First-principles data

At the r²SCAN level, BaAu5 (#191) shows a plasma energy of 5.6 eV, a root mean square Fermi speed of 0.73 ×10⁶ m/s, a states of both spins at Fermi level of 0.50 per eV per atom, an electron phonon coupling lambda of 0.71, a transport electron phonon coupling of 0.74 and a phonon energy below which half of the transport coupling lies of 5.8 meV.